Calculated properties

1. reaction Ru(C2H5)Cp(CO)2* → Ru(C2H5)(CO)2* + (Cp)* on Ru(10-15) precovered with 11.8 H per nm², supercell area of 1.69 nm²: harmonic transition-state theory on rev-vdW-DF2 (remark: this method missed its lab check on clean surfaces' barriers; the barrier may be too high, as the path starts above the reactants' lowest state; DFT didn't follow the whole path; may be too fast, as any rise to the separated fragments isn't counted) 200 °C forward rate constant, log10(k/s⁻¹) 1.9, 300 °C forward rate constant, log10(k/s⁻¹) 3.8, 400 °C forward rate constant, log10(k/s⁻¹) 5.1, log10(reaction probability per collision from the gas) at 300 °C, site blocking by the layer ignored 0.0
2. conversion of surface-bound cyclo[CH₂CH₂CHCHCH₂CHCHCH] to cyclo[CCH₂CH₂CHCHCHCH₂CH] by O adatoms, with OH* as co-product, on Ir(100): harmonic transition-state theory on optB88-vdW//rev-vdW-DF2 (remark: the same calculation in rev-vdW-DF2 missed its lab check on barriers) log10 k_fwd (s⁻¹ per site, unit coverages) at 200 °C 6.5, log10 k_fwd (s⁻¹ per site, unit coverages) at 300 °C 7.5, log10 k_fwd (s⁻¹ per site, unit coverages) at 400 °C 8.3, common logarithm of the rate constant of the back reaction in s⁻¹ per site, at 300 °C and unit coverages 6.3
3. CH₃OH* → CH₂OH* + H* step on an Rh(111) slab with 2.5 Me-amd per nm² already adsorbed, 1.57 nm² cell, Me-amd: N,N'-dimethylacetamidinate: harmonic transition-state theory on optB88-vdW//rev-vdW-DF2 (remark: the same calculation in rev-vdW-DF2 missed its lab check on clean surfaces' barriers) 200 °C forward rate constant, log10(k/s⁻¹) 3.3, 300 °C forward rate constant, log10(k/s⁻¹) 4.8, 400 °C forward rate constant, log10(k/s⁻¹) 5.8, common logarithm of the rate constant of the back reaction in s⁻¹ per site, at 300 °C and unit coverages 6.5
4. conversion of adsorbed 1,3-cyclohexadiene into cyclo[CH₂CHCHCHCHCH]* and H* on Mo(110) precovered with 3.6 PF₃/nm², 1.12 nm² cell, chd: 1,3-cyclohexadiene: harmonic transition-state theory on RPBE//rev-vdW-DF2 (remark: may be too fast, as any rise to the separated fragments isn't counted) 200 °C forward rate constant, log10(k/s⁻¹) 9.6, 300 °C forward rate constant, log10(k/s⁻¹) 10.3, 400 °C forward rate constant, log10(k/s⁻¹) 10.8